Calculated properties

1. NiAs-type NiBi, +1.6% biaxial strain in (112̄0), no Poisson relaxation: LDA electronic DOS in a window of about ±0.2 eV centered on the Fermi energy 0.674 states/eV per atom
2. Ti₃V₂Ge₃ [P6₃/mcm, hexagonal], uniaxial [0001] strain of +1.6%: SCAN calculated band gap E_g 0.00 eV
3. Tl₃VSe₄ [I4̄3m, cubic]: PBE direction-averaged hole mass m_h (harmonic mean) 1.076 m_0
4. WSTe, 2D form: revPBE (remark: doubtful) EA 2.96 eV
5. Pb₃SnTi₂O₉ [Cmmm, orthorhombic]: MACE-MPA-0 (machine-learned potential) lowest optical phonon frequency at Γ (imaginary shown as negative) -168.3 1/cm
6. ordered Cd₀.₅Zn₀.₅Cl₂, 2D form, under an in-plane biaxial strain of +1%: PW91 EA 4.08 eV
7. ordered Cd₀.₆Zn₀.₄S₀.₆Se₀.₄ [Cm, monoclinic], uniaxial [001] strain of +1.5%: r2SCAN conduction-band effective mass 0.14 m_0
8. Ir₃RhAl₄ [Im3̄m, cubic]: PBE E_form -0.98 eV/atom
9. Co5Ni [P2/m], +1.5% biaxial strain in the (001) plane: WC net spin moment 1.47 μB per atom
10. ordered Ba₀.₅Sr₀.₅ZrO₃ [Imm2, orthorhombic], ε_biax = -3% in the (010) plane: revPBE conduction-band effective mass 0.64 m_0
11. ordered In₀.₇₅Al₀.₂₅N [P3m1, trigonal]: GW (G₀W₀@PBE) calculated direct band gap 0.741 eV
12. TiRu₃O₈ [C2/m, monoclinic]: GFN1-xTB (tight binding) compression modulus 157 GPa